DFT results

monoclinic Sr4Li4AsP3 (space group Pm)
functional: DFT-HSE06
remark: doubtful: it includes the strain energy of another functional's geometry
energy of mixing from LiSrAs and LiSrP in the Pnma structure: 2.117 meV/atom